Calculated properties

Formula; System; Functional; Remark; Result
Hf(NEt2)4 adsorbed on hydroxylated anatase TiO2(001), with 4.7 terminal OH per nm²; coverage 0.39 × 10¹⁴ cm⁻², molecular state; r²SCAN+rVV10; "the gap nearly closes, so it's sensitive to the cell and method; the real surface's reconstruction is left out; at best metastable, as a reacted form is lower in r2SCAN+rVV10"; "closest nonbonded contact between adsorbate H and surface Ti 2.77 Å; largest adsorption-induced change in Hf-N bond length 0.013 Å; largest Δd(C-C) on adsorption -0.010 Å"
B2H6 adsorbed on TiN(111), with a full layer of O in the places of the next N; coverage 1.08 per nm², intact; r²SCAN+rVV10; an idealized termination; "closest nonbonded contact between adsorbate H and surface Ti 3.34 Å; largest adsorption-induced change in B-H bond length 0.003 Å"